formula & system & method & vertical offset of Zr above the highest atoms of the clean substrate [Å] & off-center displacement of Zr [Å] & closest zirconium–iridium contact distance [Å] & closest zirconium–silicon contact distance [Å] & atoms-in-molecules (AIM) charge of zirconium [e] & maximum relaxation distance of any host atom [Å] \\
\hline
Zr in place of one Ir atom 0.6 Å below the Si-terminated IrSi(011) surface & axes b < a < c, Zr relaxes off the site & rev-vdW-DF2 & 0.32 & 0.96 & 2.64 & 2.67 & 1.46 & 0.27 \\